DFT results

crystal; symmetry; theory; result
AgCuO2; C2/m; r2SCAN+U; "density 7.08 g/cc; decomposition energy (negative if stable) 48 meV per atom; density of states at the Fermi level 0.13 per eV per atom"
HfSnO4; Cmmm; PBEsol; "density 8.09 g/cc; decomposition energy (negative if stable) 33 meV per atom"
orthorhombic Ge2ON2; Amm2, orthorhombic; r2SCAN; "density 4.09 g/cc; decomposition energy (negative if stable) 50 meV per atom; cohesive energy Ec 4.65 eV/atom"
tetragonal Ir2Al3; I4/mmm, tetragonal; vdW-DF-cx; "density 11.08 g/cc; density of states at the Fermi level 0.559 per eV per atom"